Computed values

Q: What does rev-vdW-DF2 give for the reaction CCHC* → CHC* + C* on Rh(211) (remark: this method missed its lab check)?
A: The Ea from the adsorbed reactant is 1.06 eV.

Task: estimate the RPBE//rev-vdW-DF2 result for the reaction Ru(dmbd)(CO)* → Ru(dmbd)* + CO* on Ru(10-15) (dmbd: 2,3-dimethylbutadiene).
Answer: Ea from the adsorbed reactant 0.16 eV

Task: estimate the RPBE//rev-vdW-DF2 result for SiClF* → SiCl* + F* on the Si-terminated tetragonal MoSi2(112) surface (remark: the saddle has no imaginary mode on a rigid slab; the surface itself rearranges).
Answer: Ea from the adsorbed reactant 0.80 eV

Task: estimate the r2SCAN+rVV10//rev-vdW-DF2 result for the reaction Mo(NO)* → Mo* + NO* on Mo(110) (remark: the same calculation in rev-vdW-DF2 missed its lab check; a ligand is bound by another atom than usual).
Answer: Ea from the adsorbed reactant 0.56 eV

Task: estimate the RPBE//rev-vdW-DF2 result for dissociation of cyclic CH(SiH2)CHCHCHCH* into (Cp)* + SiH2* on Si-terminated TaSi2(10-12).
Answer: Ea from the adsorbed reactant 0.96 eV

Q: What does r2SCAN+rVV10//rev-vdW-DF2 give for the reaction N(CH3)2* → CH3NCH2* + H* on Si-terminated TiSi(210) (axes b < c < a) (remark: the same calculation in rev-vdW-DF2 missed its lab check)?
A: The Ea from the adsorbed reactant is 1.05 eV.

Task: estimate the rev-vdW-DF2 result for H atom transfer from adsorbed SiH3 to the Si-terminated CoSi2(111) surface, leaving SiH2* (remark: this method missed its lab check).
Answer: Ea from the adsorbed reactant 0.27 eV

Q: What does rev-vdW-DF2 give for the splitting of an adsorbed C2H4 molecule into 2 CH2 adspecies on Co/Si-terminated CoSi(100) (remark: this method missed its lab check)?
A: The Ea from the adsorbed reactant is 1.09 eV and the saddle-point energy with respect to the gaseous reactant is -0.23 eV.

Task: estimate the optB88-vdW//rev-vdW-DF2 result for the reaction C6H6* → cyclo[CCHCHCHCHCH]* + H* on Al-terminated Al3Ti(110) (remark: the same calculation in rev-vdW-DF2 missed its lab check).
Answer: Ea from the adsorbed reactant 1.58 eV and saddle-point energy with respect to the gaseous reactant 0.99 eV

Task: estimate the r2SCAN+rVV10//rev-vdW-DF2 result for the Br-transfer step from adsorbed W(CH3)Br to the W(110) surface, W(CH3)Br* → W(CH3)* + Br* (remark: the same calculation in rev-vdW-DF2 missed its lab check).
Answer: Ea from the adsorbed reactant 0.50 eV

Task: estimate the rev-vdW-DF2 result for the elementary step CH2NH2* → CH2* + NH2* on the Mo/N termination of β-Mo2N(001) (remark: this method missed its lab check; the program warned about an electronic state).
Answer: Ea from the adsorbed reactant 1.16 eV

Task: estimate the optB88-vdW//rev-vdW-DF2 result for the H-transfer step from adsorbed CH2OH to the Cu(111) surface, CH2OH* → HCHO* + H* (remark: the same calculation in rev-vdW-DF2 missed its lab check).
Answer: Ea from the adsorbed reactant 0.99 eV

Task: estimate the optB88-vdW//rev-vdW-DF2 result for the H-transfer step from adsorbed Ni(CH2CHCH2)2 to the Ni(111) surface, Ni(CH2CHCH2)2* → Ni(CH2CHCH2)(CH2CHCH)* + H* (remark: the same calculation in rev-vdW-DF2 missed its lab check; it probably has a faster way to split).
Answer: Ea from the adsorbed reactant 0.57 eV and saddle-point energy with respect to the gaseous reactant -1.38 eV

Q: What does rev-vdW-DF2 give for the reaction SiCl3N(CH3)2* → N(CH3)2* + SiCl3* on Si-terminated PtSi(011) (axes b < a < c) (remark: this method missed its lab check)?
A: The Ea from the adsorbed reactant is 0.59 eV and the saddle-point energy with respect to the gaseous reactant is -0.31 eV.

Q: What does RPBE//rev-vdW-DF2 give for H atom transfer from adsorbed CH2CC to the Al-terminated Al3Ta(110) surface, leaving CHCC*?
A: The Ea from the adsorbed reactant is 1.21 eV.

Q: What does rev-vdW-DF2 give for the reaction CH3C(CH)CH2* → CH3C(CH)CH* + H* on Al/Rh-terminated RhAl(110) (remark: this method missed its lab check)?
A: The Ea from the adsorbed reactant is 0.57 eV.